Within r2SCAN+U+rVV10 shifted to the HSE06 gap, Mn2Li2Cl7 [No. 12] is found to have a lowest photon energy with direct absorption coefficient α_dir ≥ 10 μm⁻¹ of 1.13 eV.

Within r²SCAN, CaBaGe [No. 62] is found to have a V_zz(Ba) of 7.44 ×10²¹ V/m², a quadrupole asymmetry parameter for barium of 0.41, a Ba quadrupolar coupling constant C_Q (absolute value) of 42.4 MHz, a highest NQR transition frequency for Ba of 21.8 MHz, a V_zz(Ca) of -0.33 ×10²¹ V/m² and a quadrupole asymmetry parameter for calcium of 0.34.

C18H8CuF4N2O4 [No. 2] was studied in HSE, where its calculated band-gap energy equals 3.71 eV.

Ba4LuSbO8 [Cmmm] was studied in r²SCAN, where its m_h* along b equals 2.1 m₀, its a-axis hole mass m_h,a equals 11 m₀ and its hole effective mass along [001] equals 12 m₀.

FeRbCsBr4 [No. 2] was studied in r2SCAN+U+rVV10, where its number of electrons in occupied 4p states per Br atom equals 5.7 and its centre of gravity of the occupied Br 4p states with respect to the top of the valence band equals -1.94 eV.

Within r2SCAN+rVV10, antiperovskite SnNd3N [No. 221] is found to have a density of states at the Fermi level with spin-orbit coupling of 0.56 per eV per atom.

LiGe [I41/amd] was studied in r²SCAN, where its DOS(E_F) equals 0.20 per eV per atom.

Y4IrAg [F-43m] was studied in r²SCAN, where its density of states at the Fermi level with spin-orbit coupling equals 0.93 per eV per atom.

BiPtHo [No. 216] was studied in r²SCAN, where its distance between the nearest holmium and platinum atoms equals 2.89 angstrom and its distance between the nearest platinum and bismuth atoms equals 2.89 angstrom.

CaIrBO5 [P-1] was studied in r²SCAN, where its mean Ca Bader volume equals 11.1 Å³, its mean Ir Bader volume equals 11.3 Å³, its mean B Bader volume equals 1.3 Å³ and its mean O Bader volume equals 11.9 Å³.

lithium monophosphide (LiP) [No. 14] was studied in HSE, where its calculated band-gap energy equals 1.49 eV.

C16H13CuIN2P [No. 2] was studied in r2SCAN+rVV10, where its effective mass of holes at 18° to the ab-plane normal equals 28 m₀.